Tc on Ga's site in InGaZnO4 in P2/m (Ga and Zn ordered in rows, charge +2, spin 1, about Cs symmetry, nucleus: In with 6 O at 2.15 to 2.31 Å, 3.67 Å from the atom with the most spin) was studied in r2SCAN on HSE06 geometries, where its quadrupolar coupling constant CQ of ¹¹⁵In equals 209 MHz and its spin-up minus spin-down electron count in the atom's Voronoi cell equals 0.005 electrons.
Co at the In position in bixbyite In2O3 (charge +1, spin 1/2, on the In site with 6 O at a mean 2.18 Å, about S6 symmetry, nucleus: In with 6 O at 2.17 to 2.21 Å, 5.07 Å from the atom with the most spin, mean of 6 alike) was studied in HSE06, where its quadrupolar coupling constant CQ of ¹¹⁵In equals 157 MHz, its η_EFG equals 0.18 and its spin-up minus spin-down electron count in the atom's Voronoi cell equals 0.000 electrons.
Within HSE06, In at the Hf position in monoclinic HfO2 in #14 (charge 0, spin 1/2, about C1 symmetry, nucleus: In with 7 O at 2.09 to 2.49 Å, part of the defect, 2.49 Å from the atom with the most spin) (remark: a lower, rearranged state exists) is found to have a quadrupolar coupling constant CQ of ¹¹⁵In of 167 MHz, a η_EFG of 0.25, a spin-up minus spin-down electron count in the atom's Voronoi cell of 0.001 electrons, a net s-electron spin within the atom's projector augmented-wave sphere of -0.005 electrons, a p-orbital spin population in the atom's PAW sphere of -0.003 electrons and a Nd↑ − Nd↓ in the atom's PAW sphere of 0.006 electrons.